Computed values

## CHC(O)O* + O* → CC(O)O* + OH* on Mo(321)
optB88-vdW//rev-vdW-DF2 results
remark: the same calculation in rev-vdW-DF2 missed its lab check
activation barrier from reactants adsorbed at infinite separation: 1.18 eV

## the reaction CH3CH* + O* → CH2CH* + OH* on Ru(10-11)
RPBE//rev-vdW-DF2 results
activation barrier from reactants adsorbed at infinite separation: 1.48 eV

## W(110) surface reaction step Al(CH₃)₂(s) + WOCl₄(s) → Al(CH₃)₂Cl(s) + WOCl₃(s), with (s) denoting an adsorbed surface species
rev-vdW-DF2 results
remark: this method missed its lab check; the saddle is only one stage's, and another may be higher; the barrier may be too low, as DFT didn't follow the whole path; DFT didn't follow the whole path; the top lies below the separated reactants or products
activation barrier from reactants adsorbed at infinite separation: -0.01 eV

## Rh(CH₂CHCH₂)₂* + O* → Rh(CH₂CHCH₂)* + CH₂CH(CH₂)O* on Rh(211)
optB88-vdW//rev-vdW-DF2 results
remark: the same calculation in rev-vdW-DF2 missed its lab check; the path may rise further; a much lower path may exist; only an estimate, as no saddle converged
activation barrier from reactants adsorbed at infinite separation: 2.45 eV

## reaction HF* + O* → OH* + F* on Ir(211)
rev-vdW-DF2 results
remark: this method missed its lab check
activation barrier from reactants adsorbed at infinite separation: 0.04 eV

## step TiHBr₃* + H* → TiBr₃* + H₂* on the Al-terminated γ-TiAl(110) surface
rev-vdW-DF2 results
remark: this method missed its lab check; the saddle is only one stage's, and another may be higher; a lower path, on which other bonds change too, may exist; DFT didn't follow the whole path
activation barrier from reactants adsorbed at infinite separation: 1.47 eV

## the reaction Ti(CH3)F3* + H* → TiF3* + CH4* on Al-terminated Al3Ti(110)
r²SCAN+rVV10//rev-vdW-DF2 results
remark: the same calculation in rev-vdW-DF2 missed its lab check
activation barrier from reactants adsorbed at infinite separation: 0.95 eV

## Langmuir–Hinshelwood step H₂* + Cl* → HCl* + H* on Si-terminated NiSi₂(111)
r²SCAN+rVV10//rev-vdW-DF2 results
remark: the same calculation in rev-vdW-DF2 missed its lab check
activation barrier from reactants adsorbed at infinite separation: 1.25 eV

## Co(CH₂CHCH₂)(ad) + O(ad) → Co(ad) + CH₂CHCH₂O(ad) on Co(0001)
rev-vdW-DF2 results
remark: this method missed its lab check; the saddle is only one stage's, and another may be higher; DFT didn't follow the whole path
activation barrier from reactants adsorbed at infinite separation: 1.56 eV

## RuCl₄(a) + Al(a) → RuCl₃(a) + AlCl(a) on RuAl(100) (Al-terminated)
RPBE//rev-vdW-DF2 results
remark: the saddle is only one stage's, and another may be higher; DFT didn't follow the whole path
activation barrier from reactants adsorbed at infinite separation: 0.61 eV